{"compound": "trigonal Mg2SiO4 (dimagnesium silicate)", "space_group": "No. 164", "system": "palladium on the magnesium site (site 1 of 2), sublattice concentration 1/8", "method": "PBEsol+DMFT", "largest persistent d-electron local moment in the paramagnet [μ_B]": 1.748, "highest instantaneous on-site magnetic moment of the d electrons [μ_B]": 1.809}
{"compound": "rhombohedral CoNi2Al2", "space_group": "No. 166", "method": "PBEsol+DMFT", "largest persistent d-electron local moment in the paramagnet [μ_B]": 0.323, "highest instantaneous on-site magnetic moment of the d electrons [μ_B]": 1.403, "mass enhancement m*/m": 1.575}
{"compound": "ScTaFe4", "space_group": "F-43m", "system": "Zr substituting for Ta, 1 in 4", "method": "PBEsol+DMFT", "largest persistent d-electron local moment in the paramagnet [μ_B]": 0.939, "highest instantaneous on-site magnetic moment of the d electrons [μ_B]": 2.029}
{"compound": "tetragonal Pt5NiP", "space_group": "No. 123", "system": "zinc on the nickel site, sublattice concentration 1/4", "method": "PBEsol+DMFT", "largest persistent d-electron local moment in the paramagnet [μ_B]": 0.604, "highest instantaneous on-site magnetic moment of the d electrons [μ_B]": 1.070}
{"compound": "monoclinic Ni2Fe2Pd3", "space_group": "No. 8", "method": "PBEsol+DMFT", "largest persistent d-electron local moment in the paramagnet [μ_B]": 2.695, "highest instantaneous on-site magnetic moment of the d electrons [μ_B]": 2.871}
{"compound": "tetragonal Ru2CuAl3", "space_group": "No. 123", "method": "PBEsol+DMFT", "largest persistent d-electron local moment in the paramagnet [μ_B]": 0.059, "highest instantaneous on-site magnetic moment of the d electrons [μ_B]": 1.355}
{"compound": "hexagonal Zr2NiAsP", "space_group": "No. 194", "system": "neutral antisite phosphorus on the arsenic sublattice, supercell size: 30 atoms", "method": "PBEsol+DMFT", "largest persistent d-electron local moment in the paramagnet [μ_B]": 0.021, "highest instantaneous on-site magnetic moment of the d electrons [μ_B]": 0.968}
{"compound": "rock-salt CrN", "space_group": "Fm-3m", "system": "As substituting for Cr, 1 in 16", "method": "PBEsol+DMFT", "remark": "not the ground state", "largest persistent d-electron local moment in the paramagnet [μ_B]": 2.877, "highest instantaneous on-site magnetic moment of the d electrons [μ_B]": 3.105}
{"compound": "tetragonal LaCoNiP2", "space_group": "No. 119", "system": "(100) surface plane, 5.7 Å slab", "method": "PBEsol+DMFT", "largest persistent d-electron local moment in the paramagnet [μ_B]": 0.165, "highest instantaneous on-site magnetic moment of the d electrons [μ_B]": 1.374, "mass enhancement m*/m": 1.222}
{"compound": "rhombohedral CoCu6Al", "space_group": "No. 166", "method": "PBEsol+DMFT", "largest persistent d-electron local moment in the paramagnet [μ_B]": 1.314, "highest instantaneous on-site magnetic moment of the d electrons [μ_B]": 1.696, "mass enhancement m*/m": 3.592}
{"compound": "orthorhombic VCr2Pt8", "space_group": "No. 71", "method": "PBEsol+DMFT", "largest persistent d-electron local moment in the paramagnet [μ_B]": 3.282, "highest instantaneous on-site magnetic moment of the d electrons [μ_B]": 3.570}
{"compound": "MnGaSn", "space_group": "I4/mmm", "system": "(001) surface, 6.1 Å film", "method": "PBEsol+DMFT", "largest persistent d-electron local moment in the paramagnet [μ_B]": 2.941, "highest instantaneous on-site magnetic moment of the d electrons [μ_B]": 3.242}
{"compound": "monoclinic CoVS3", "space_group": "No. 11", "system": "(100) surface plane, 5.8 Å slab", "method": "PBEsol+DMFT", "largest persistent d-electron local moment in the paramagnet [μ_B]": 0.571, "highest instantaneous on-site magnetic moment of the d electrons [μ_B]": 1.883, "mass enhancement m*/m": 1.500}
{"compound": "hexagonal Mg3RhPd2Ga3", "space_group": "No. 189", "system": "indium on the magnesium site, sublattice concentration 1/9", "method": "PBEsol+DMFT", "largest persistent d-electron local moment in the paramagnet [μ_B]": 0.075, "highest instantaneous on-site magnetic moment of the d electrons [μ_B]": 1.129}
{"compound": "Heusler VCo2Ga", "system": "(110) surface plane, 6.0 Å slab", "method": "PBEsol+DMFT", "largest persistent d-electron local moment in the paramagnet [μ_B]": 0.437, "highest instantaneous on-site magnetic moment of the d electrons [μ_B]": 1.971, "mass enhancement m*/m": 1.520}
{"compound": "cubic TiCu2Al", "space_group": "No. 225", "method": "PBEsol+DMFT", "largest persistent d-electron local moment in the paramagnet [μ_B]": 0.136, "highest instantaneous on-site magnetic moment of the d electrons [μ_B]": 1.661}